Computed values

rhombohedral NbVLi₂O₆ (R3) by PBEsol => directional harmonic mean hole mass ⟨1/mh*⟩⁻¹ 2.333 m_e
orthorhombic SnHf₃O₈ (Cmmm) by PBEsol => crystal density 10.15 g/cc, mean nearest-neighbour distance 2.174 Å, lattice parameter a 7.173 Å, lattice parameter b 10.08 Å, unit-cell edge length c 3.539 Å, average distance from the Sn site to its 8 nearest neighbors 2.188 Å
Pt₂SnSe₆, freestanding sheet, keeping the SnPt₂S₆ lattice by r²SCAN => conduction band minimum below the vacuum level 4.5 eV
monoclinic ordered Si₂Ge₀.₅Sn₀.₅C (Pm), Pm site ordering, fraction of unlike pairs = 57% by PBEsol => lattice parameter a 5.966 Å, lattice parameter b 3.478 Å, unit-cell edge length c 6.308 Å, crystal density 4.158 g/cc, mean nearest-neighbour distance 2.080 Å